DFT results

kinetic Monte Carlo on BEEF-vdW (VASP) run on oxygen on Rh(111), after 3.5 L of O2 at 300 K finished: O* coverage = 0.33 ML
PET-MAD (a learned potential, unrelaxed) run on C_Ge defect at film site 1 of Ge/a-Ni₀.₅₀Ge₀.₅₀ interface sample 3 (coordination environment: 3 Ni, 2 Ge) finished: E_seg (bulk → site) = 0.103 eV
HSE06+SOC run on In-on-Si defect in atomic layer 4 (site 4, next to 4 Si atoms) of the Si/amorphous Ti₀.₅₀Si₀.₅₀ junction, sample 2 finished: E_seg (bulk → site) = -0.957 eV, electron SBH shift = 0.526 eV
PET-MAD (a learned potential) run on Σ3(112) GB in Cu with S segregated to the small-volume substitutional site finished: average segregation energy per defect = -0.00345 eV, grain boundary excess energy = 0.652 J/m^2, excess volume per unit area = 1.18 Å
PET-MAD (a learned potential) run on O2 on Os(0001), with oxygen at 3/8 ML, away from the pair finished: O₂ dissociation barrier height = 0.00 eV, O₂ adsorption energy (dissociative) = -5.88 eV
HSE06+SOC run on Ga-on-Si defect in atomic layer 4 (site 1, next to 4 Si atoms) of the Si/amorphous Ti₀.₃₃Si₀.₆₇ junction, sample 1 finished: E_seg (bulk → site) = -0.363 eV, electron SBH shift = 0.705 eV
r²SCAN run on sulfur dopant occupying silicon site 4 (surrounded by 4 Si) in atomic plane 5 of wide sample 5 of an amorphous Ti₀.₅₀(Si,Ge)0.50 contact to Si₀.₅Ge₀.₅ finished: volume expansion caused by the dopant = 3.79 Å^3, residual energy following removal of the dopant impurity = 0.00035 eV, magnitude of the volume change remaining once the dopant is removed = 0.24 Å^3
MP2 (Psi4) run on the insertion of AlCl into H3Sn-Br finished: binding energy Eb of the complex = 20.39 kJ/mol, activation barrier for insertion = 26.56 kJ/mol, energy of reaction = -168.26 kJ/mol